{"compound": "Ge4Te3Se", "space_group": "#2", "method": "r2SCAN+D4", "E_exf per unit area [meV/Å^2]": 22.4, "isolated-layer ionization energy IE (work function if metallic) [eV]": 4.332, "areal magnetization of an isolated monolayer [μB per nm²]": 0, "calculated monolayer E_g,dir − E_g [eV]": 0.00, "calculated E_g(monolayer) − E_g(bulk) [eV]": 0.42}
{"compound": "Pb7CuZr8O24", "space_group": "#1", "method": "B3LYP", "enthalpy of formation [eV/atom]": -2.7}
{"compound": "LuZnGaO4", "space_group": "#160", "method": "HSE06 hybrid DFT", "calculated E_g (direct) [eV]": 4.10}
{"compound": "alpha-Fe6Ga5", "system": "(021) facet", "method": "r2SCAN meta-GGA", "E_vac − E_F [eV]": 4.5}